| Formula | Space group | Case | Functional | Remark | Result |
|---|---|---|---|---|---|
| RhAl | Pm-3m | free-standing 1.05 nm thick (110) film, 5 atomic layers, with 8 F atoms/nm² adsorbed in an ordered layer on the top face | RPBE on rescaled r2SCAN geometries | - | DOS(EF) normalised by the number of atoms in the conductor 0.377 states/(eV atom) |
| adsorbed TaCl5 on the NH-terminated TiN(111) surface, with NH groups occupying all of the next N positions | - | molecular adsorption, coverage 1.08 nm⁻² | r2SCAN+rVV10 | an idealized termination | E_def(surface) 0.04 eV; adsorbate deformation energy 0.15 eV; adsorbate-surface interaction energy E_int at the adsorbed geometry -1.23 eV; dispersion component of the adsorption energy from the nonlocal correlation functional -0.47 eV; ΔZPVE upon adsorption 0.00 eV; maximum harmonic frequency of the adsorbate 424 cm-1 |
| the reaction H2* + O* → OH* + H* on Mo/Si-terminated tetragonal MoSi2(110) | - | - | harmonic transition-state theory on r2SCAN+rVV10//rev-vdW-DF2 | the same calculation in rev-vdW-DF2 missed its lab check on barriers | log₁₀(k1/s⁻¹), forward step, per site with θ = 1 for each adsorbed reactant, T = 200 °C 1.1; log₁₀(k1/s⁻¹), forward step, per site with θ = 1 for each adsorbed reactant, T = 300 °C 3.0; log₁₀(k1/s⁻¹), forward step, per site with θ = 1 for each adsorbed reactant, T = 400 °C 4.4; log10 of the backward rate constant in site⁻¹ s⁻¹ at 300 °C and unit coverages 8.7 |
| amorphous SiO2 with 4.1 OH per 100 Å² of surface | - | reaction O-[C3H9Si]* + TaCl5 → O-TaCl4* + [C3H9Si]Cl at a full inhibitor layer of (dimethylamino)trimethylsilane (bound by SiMe3(NMe2) + H* → SiC3H9* + C2H7N; 2.8 per nm²), in-plane cell area 1.45 nm², pressure of the gas 10 Pa | transition-state theory on r2SCAN+rVV10 | not checked against measurements; an unconfirmed saddle; one patch of a glass that a learned potential made; the slab has a lower form; with estimated vibrations | Arrhenius activation energy of the reaction from the adsorbed state at 400 °C 1.57 eV; log10(ν / s⁻¹) of the reaction out of the adsorbed state at 400 °C 14.4; log10 of the forward rate constant from the adsorbed state (s⁻¹) at 400 °C 2.6; log10 of the rate constant of the reverse reaction in s⁻¹ at 400 °C 3.9; base-10 logarithm of the reactive sticking coefficient, 400 °C -11.2 |
| the gas-phase reaction ZrH(NMe2)3 → ZrH(NMe2)2 + NMe2 | - | - | a collision-limit estimate on PBE0-D3(BJ) | not checked against measurements | common logarithm of an upper bound on the high-pressure-limit rate constant in s⁻¹ at 200 °C -20.4; common logarithm of an upper bound on the high-pressure-limit rate constant in s⁻¹ at 300 °C -13.4; common logarithm of an upper bound on the high-pressure-limit rate constant in s⁻¹ at 400 °C -8.5 |
| first transition state (TS1) of Si–O bond cleavage by H2O, assisted by HF, in the Si(OH)3-OSiH3 cluster model of SiO2 in water | - | 3 further explicit waters, etchant at 1 mol/L, associative path; at this point: Si-O forms | B3LYP-D4/C-PCM | - | Si–O(leaving group) distance 1.667 angstrom; absolute value of the imaginary frequency 128 cm-1; internuclear distance of the nascent Si–O bond 2.258 angstrom; angle θ between the incipient bond and the bond to the leaving group (LG) 177 degrees |
| amorphous HfO2 with 6.7 OH per 100 Å² of surface | - | reaction Hf(NMe2)4 → HfC8H24N4(H)* (in which the surface's O-H bond parts, with what it took from the surface in brackets; Hf(NMe2)4 = tetrakis(dimethylamido)hafnium) at a full inhibitor layer of trimethoxy(phenyl)silane (bound by SiPh(OMe)3 + H* → SiC8H11O2* + CH4O; 2.5 per nm²), cell footprint 1.19 nm² | ωB97M-V//r2SCAN+rVV10 | not checked against measurements; a product has no bond to the surface, and might desorb; a surface atom is drawn up, over an unknown barrier; one patch of a glass that a learned potential made | reaction energy to the adsorbed products, relative to the separated reactants 0.58 eV |
| reaction of [Sn(H2O)5]²⁺ with C5H7O2⁻ in water to give [Sn(C5H7O2)(H2O)2]⁺ and 3 H2O | - | ligand, in any protonation state: acetylacetonate | r2SCAN-D4/SMD//B3LYP-D4 with no outer waters | the same calculation in ωB97M-V/SMD missed its lab check; the method's mean absolute error on like measurements is 8.8 log units | log10 of the stability constant at 25 °C 20.2 |
| dissociation of adsorbed PH2 into adsorbed PH and H on Mo(110) | - | - | harmonic transition-state theory on RPBE//rev-vdW-DF2 | - | log₁₀ of the forward rate constant kf (s⁻¹) at 200 °C 13.0; log₁₀ of the forward rate constant kf (s⁻¹) at 300 °C 13.0; log₁₀ of the forward rate constant kf (s⁻¹) at 400 °C 13.0; log10 of the backward rate constant in site⁻¹ s⁻¹ at 300 °C and unit coverages 4.1 |
| bare a-InGaZnO4 | - | O atom (in OH; bonded to H, and to Ga and In of the surface) of reacted H2O (split into OH (on Ga and In) and H (on O)), coverage = 0.86/nm2 | HSE06 ΔSCF on r2SCAN+rVV10 geometries | its lab check passed, but had no case like this; one small patch, and a learned potential made the glass; other products may be lower | O 1s binding energy (referenced to the vacuum level of the adsorbate-free surface, calibrated to one measured line) 538.52 eV; O 1s BE shift from the substrate signal 2.47 eV |
| decomposition of adsorbed Co(CO)4 to adsorbed Co(CO)3 and adsorbed CO on the Co(0001) surface | - | - | optB88-vdW//rev-vdW-DF2 | this method puts whole depositions too far uphill; a ligand is bound by another atom than usual | reaction energy for separately adsorbed reactants and products -0.14 eV |
| CuAl2 | I4/mcm | Ti-F pair (Ti on Al's site and interstitial F), θ phase structure, 96-site supercell, 3.93 Å apart, sharing 1 host neighbour, F beside 2 Al | r²SCAN | not checked against measurements; the interaction reaches far, so further shells and periodic images may matter | E_bind (> 0 attractive, < 0 repulsive) 0.184 eV |
| elementary step C2H5* + O* → C2H4* + OH* on Ru(0001) | - | - | harmonic transition-state theory on rev-vdW-DF2 | this method missed its lab check on barriers | log₁₀(k1/s⁻¹), forward step, per site with θ = 1 for each adsorbed reactant, T = 200 °C 1.2; log₁₀(k1/s⁻¹), forward step, per site with θ = 1 for each adsorbed reactant, T = 300 °C 3.2; log₁₀(k1/s⁻¹), forward step, per site with θ = 1 for each adsorbed reactant, T = 400 °C 4.6; log10 of the backward rate constant in site⁻¹ s⁻¹ at 300 °C and unit coverages 5.4 |
| bare (111) face of copper | - | reaction [C4H9S]* + Ru(dmbd)(CO)3 → [C4H9S]Ru(dmbd)(CO)2* + CO (Ru(dmbd)(CO)3 = tricarbonyl(2,3-dimethylbutadiene)ruthenium) at a full inhibitor layer of butanethiol (bound by BuSH → C4H9S* + ½ H2; 6.1 per nm²), less one molecule per cell,, in-plane cell area 1.48 nm², pressure of the gas 10 Pa | transition-state theory on rev-vdW-DF2//r2SCAN+rVV10 | not checked against measurements; a higher saddle may lie on the way; a spectator ligand has slipped on or left its metal; with estimated vibrations | log₁₀ of the net reaction rate per surface site (s⁻¹) at 150 °C, side reactions ignored -42.0; log₁₀ of the net reaction rate per surface site (s⁻¹) at 250 °C, side reactions ignored -34.7; log₁₀ of the net reaction rate per surface site (s⁻¹) at 350 °C, side reactions ignored -29.6 |
| fluorinated hexagonal La2O3(0001), with 15.0 F per nm² | - | band of the La-F stretch of F bonded to three La (one mode per cell), cell covering 1.2 square nanometres | r2SCAN+rVV10 | one of several forms of this termination; less sure, as it couples to atoms that were held | assigned motion's contribution to the vibrational band 20 % |
| the reaction Al(CH3)* → Al* + CH3* on Al/Ni-terminated NiAl(110) | - | - | RPBE//rev-vdW-DF2 | - | activation barrier relative to the adsorbed reactant 1.81 eV |
| Mg/h-BN free-standing monolayer with a pentagon-heptagon grain boundary, tilt angle 21.8°, homoelemental B-B bonds (one Mg atom) | - | - | r2SCAN+rVV10 | not checked against measurements | penetration barrier from above, relative to the landing site 4.59 eV; permeation barrier through the sheet from the lower side, relative to the adsorption site where the atom lands 4.53 eV |
| unsupported 6-cation-layer HfO2 (101) slab cleaved from the tetragonal P42/nmc phase | - | 3.6 × 3.6 × 5.2 Å cell setting, adsorbate-free, 2 Hf-site La dopant(s) and 1 vacant O site(s) per 45 Å² cell, dopants at mid-thickness | LDA on r2SCAN+rVV10 geometries | not checked against measurements; includes the doped film's leaving its phase | La solution energy with hexagonal La2O3 as reactant and monoclinic HfO2 as product -0.481 eV per La; magnitude of the doping-induced change in the vacuum-level step 0.43 eV |
| bismuth-doped Si3Ge (P-4m2) containing 2.5×10²⁰ cm⁻³ of substitutional Bi_Si (0.694% of that sublattice) | - | ordered alloy, periodic array of neutral dopants, site beside 2 Si and 2 Ge, at the undoped r2SCAN lattice, site symmetry mm2, no spin-orbit coupling | r²SCAN | the same calculation in HSE06 missed its lab check; another form is close in energy, and other methods may prefer it | Drude effective mass in the c direction of the dopant-free host with the same number of electrons in rigid bands 0.328 m_e; optical effective mass perpendicular to the c axis (undoped host, rigid bands, same electron concentration) 0.521 m_e |
| atomic Si adsorbed on Si-terminated tetragonal WSi2(112) | - | - | r2SCAN+rVV10//rev-vdW-DF2 | the same calculation in rev-vdW-DF2 missed its lab check | formation energy relative to SiH4(g) and H2(g) -0.06 eV |
| the third transition state in the aqueous cleavage of the Ge-O bond of Ge(OH)2F-OSiH3 (a cluster model of SiGe's oxide) by HF | - | 3 further explicit waters, etchant at 1 mol/L, associative path; at this point: 2 H transfers | ωB97M-V/SMD//B3LYP-D4 | - | Wiberg index of the scissile Ge–O bond to the leaving group 0.54; IAO atomic charge at the Ge centre 1.76 e; partial charge on the leaving oxygen from intrinsic atomic orbital analysis -0.96 e |
| a-InGaZnO (In:Ga:Zn = 5:1:3) | - | In atom (bonded to 5 O; 3.95 Å from the defect) at an O vacancy holding one H (charge +1; as H on metal; the missing O was bonded to 3 In and 1 Zn; nearest metals Zn at 1.6 Å, In at 2.1 Å, In at 2.6 Å, Zn at 3.0 Å and In at 3.0 Å) | r²SCAN | not checked against measurements; a learned potential made the glass; without the cell's charged background, about 0.2 eV higher per unit of positive charge; with the core hole its sign may differ | initial-state chemical shift of the In 1s binding energy from its mean in the defect-free film -0.22 eV; In 1s binding energy shift without final-state effects, relative to the same atom in the absence of the defect 0.02 eV |
| the 180° domain wall on (11-20) in wurtzite InN | - | the armchair inversion boundary, at -4% biaxial strain across the polar axis | HSE06 on r2SCAN+rVV10 geometries | not checked against measurements | domain wall energy per unit area 289.5 mJ/m²; Ea for one-step motion of the whole domain wall, per unit area 321.8 mJ/m² |
| clean Si(001)-2×1 | - | band of the Si-H stretch of SiH bonded to three Si (one mode per cell) at the reacting site after the step SiH3CH3(g) → SiH2CH3* + H* (at the two atoms of one dimer (bare Si and bare Si)), 2.4 nm² cell | r2SCAN+rVV10 | the product may have lower forms | harmonic vibrational frequency 2153 cm-1; anharmonic wavenumber ν̃_anh (Morse approximation) 2072 cm-1; vibrational wavenumber in the harmonic approximation with hydrogen exchanged for deuterium 1548 cm-1 |
| SiH2N(CH3)2 adsorbed on the Si/Ti termination of Ti5Si3(0001) | - | - | optB88-vdW//rev-vdW-DF2 | the same calculation in rev-vdW-DF2 missed its lab check; the program warned about an electronic state | formation energy w.r.t. CH4(g) + NH3(g) + SiH4(g) + H2(g) -1.23 eV |
| C | Fd-3m | F on C's site, charge 0, spin 3/2, about C3v symmetry | r2SCAN on HSE06 geometries | such values missed their lab check; a state with opposed spins is lower; not HSE06's ground state; not corrected for spin contamination | axial ZFS DSS from the spin-spin interaction alone 2366 MHz; absolute value of the rhombic ZFS parameter E (spin-spin part) 0.00 MHz |
| the reaction cyclo[CH2CH2CH2CH2CH]* → cyclo[CH2CH2CH2CHCH]* + H* on Ru/Si-terminated CsCl-type RuSi(110) | - | - | optB88-vdW//rev-vdW-DF2 | not checked against measurements | reaction energy for separately adsorbed reactants and products 0.01 eV |
| an isolated pair of neutral Cs and Hg atoms | - | lowest electronic state found, classical scattering by the repulsive part of the potential, by centre-of-mass energy | scalar-relativistic MP2 | not checked against measurements | transport cross section at 100 eV 6.16 Å²; transport cross section at 300 eV 4.01 Å²; transport cross section at 1000 eV 2.35 Å²; transport cross section at 3000 eV 1.31 Å² |
| SiO2 on a Si(110) substrate | - | Si dangling bond (backed by three Si, a centre of the Pb family) near the interface, 0.9 Å into the Si from interface 1, total charge 0, reaction: Si• + HF → Si-F + H | r²SCAN | one path at one site in one model; the released atom ends up bonded, not free; only H's modes are counted; not checked against measurements | zero-point energy correction to the forward activation energy, with hydrogen -0.236 eV; change in forward barrier height due to zero-point energy, deuterated -0.167 eV; ΔE_ZPE,rev (H) -0.091 eV; ZPE correction to the reverse activation energy (D) -0.065 eV; ZPE correction to the reaction energy (H) -0.145 eV; reaction ZPE change, products minus reactants, with D -0.102 eV |
| reaction Rh(acac)(cod)(g) + 63/2 O3(g) → Rh(s) + 11 CO2(g) + 2 CO(g) + 63/2 O2(g) + 19/2 H2O(g) | - | acac: acetylacetonate, cod: 1,5-cyclooctadiene | optB88-vdW//rev-vdW-DF2 | this method missed its lab check, putting depositions too far uphill | electronic reaction energy ΔEr -105.57 eV; thermodynamic driving force as ΔG of reaction at 200 °C, each gas at 1 bar -120.51 eV; thermodynamic driving force as ΔG of reaction at 300 °C, each gas at 1 bar -123.69 eV; thermodynamic driving force as ΔG of reaction at 400 °C, each gas at 1 bar -126.80 eV |
| the reaction Ta(CH3)4Cl* → Ta(CH3)3Cl* + CH3* on Al-terminated Al3Ta(110) | - | - | rev-vdW-DF2 | this method puts whole depositions too far uphill | reaction energy for separately adsorbed reactants and products -0.83 eV |
| bare (110) face of tungsten | - | tricarbonyl(cycloheptatriene)molybdenum adsorbed on a full inhibitor layer of acetylacetone (enol) (bound by Hacac → C5H7O2* + ½ H2; 2.7 per nm²), cell footprint 1.48 nm² | r2SCAN+rVV10 | - | shortest distance from the molecule's C to an inhibitor's H 2.59 angstrom; height of the precursor Mo atom above the topmost heavy atom of the undisturbed layer 3.6 angstrom; Bader charge of the adsorbate -0.01 e |